Crystal  Symmetry  System  Theory  Remark  Electron affinity [eV]  experiment
PbHfS3 (lead hafnium sulfide)  Pnma, no. 62  (010) surface plane, 7.6-Å-thick slab  DFT-PBE  -  4.3  -
PbSbAsO6  P312  (11-20) surface, 5.1 Å film  DFT-PBEsol  -  3.9  -
NbMoReS6 (niobium molybdenum rhenium sulfide)  -  neutral sulfur monovacancy (next to 2 Mo and 1 Nb) in a sheet, supercell size: 27 atoms  DFT-PBE  -  4.8  -
Li2HCl  R-3m  (11-20) surface, 15.0 Å film  HSE06@PBE  -  1.5  -
PbZnSe2 (lead zinc selenide)  R3m, no. 160  ultrathin sheet, N = 2 layers  PBE+D3(BJ)  -  4.7  -
AgP2BiSe6  R-3, no. 148  ultrathin sheet, N = 4 layers  r2SCAN+D3(BJ)  -  4.0  -
LiAgCl2 (lithium silver chloride)  R-3m, no. 166  (11-20) surface plane, 5.6-Å-thick slab  DFT-PBEsol  -  3.1  -
cubic SrF2 (110)  Fm-3m, no. 225  8.2-Å-thick slab  DFT-r2SCAN  -  0.5  -
Bi2ScSbTe6  -  ultrathin sheet  WC  doubtful  4.0  -
CdPbSeTe  P3m1  (11-20) surface, 6.9 Å film  DFT-PBE  -  3.3  -
BiSbSe3  R3m  sheet, 1 layer  DFT-r2SCAN  doubtful  4.8  -
Al2O3 (aluminum oxide)  Pnnm, no. 58  (010) surface plane, 19.4-Å-thick slab  HSE06@PBE  -  3.9  Al2O3 (phase not stated): electron affinity 1.35 eV
Na4OBr2 (001)  I4/mmm, no. 139  14.5-Å-thick slab  DFT (LDA)  -  2.3  -
Ga3Se2S  Cm, no. 8  ultrathin sheet, N = 2 layers  vdW-DF-C09  doubtful  4.0  -
CoCl2  -  sheet  DFT-PBE  -  5.9  -
ordered Sn0.5Ge0.5Se  Pmc21, no. 26  ultrathin sheet, 1L  DFT-PBE  doubtful  3.7  -